First-principles data

| formula | symmetry | theory | result |
|---|---|---|---|
| AuRhS2 | R-3m | DFT (r2SCAN) | E_hull 0.0 meV per atom; cohesive energy of the solid 4.20 eV atom⁻¹; density ρ 7.96 g cm⁻³; formation energy with SOC -0.497 eV atom⁻¹ |
| SmMnSbO | P4/nmm | r²SCAN and PBEsol+U | high-frequency dielectric constant 10.4; vibrational part of the static dielectric constant 10.7; refr. index 3.23; birefringence Δn 0.398; reflectance R (hν < Eg) 0.278; electronic polarisability 14.7 Å³ per formula unit |
| Dy3CuSnS7 | P63 | DFT (r2SCAN) | C11 118 GPa; C12 42.5 GPa; C13 49.4 GPa; C33 81.0 GPa; C44 32.1 GPa |
| CaPd2Si2 | I4/mmm | DFT (r2SCAN) | a-axis resistivity at 300 K 20 μΩ-cm; ρc(300 K) 15 μΩ-cm |